Crystal & Space group & Case & Functional & Result \\
\hline
GaLi3 & Fm-3m & -2.4% biaxial strain in the (110) plane & LDA & density of states within about 0.2 eV of the Fermi energy 0.371 states/eV per atom; Fermi velocity averaged over the Fermi surface 8.369 10⁵ m/s; strain-induced change in total energy 4.696 meV per atom; mean in-plane stress σ∥ (positive = tensile) -2.242 GPa \\
LaCaAsTe & R3m & - & r2SCAN & E_form -1.83 eV/atom \\